formula	system	method	remark	N-Si distance at the transition state (a bond that the reaction forms) [Å]	N-Si distance at the transition state (a bond that the reaction breaks) [Å]	lower bound on the transition state's imaginary frequency [cm-1]
amorphous Si3N4, surface groups: 4.3 NH2/nm² + 4.3 NH/nm²	reaction Hf(NEtMe)4 → HfC12H32N4* (in which the surface's N-Si bond parts; Hf(NEtMe)4 = tetrakis(ethylmethylamido)hafnium), lateral cell area: 2.33 nm²	r2SCAN+rVV10	one patch of a glass that a learned potential made; other bonds change too; the slab has a lower form	2.49	2.32	225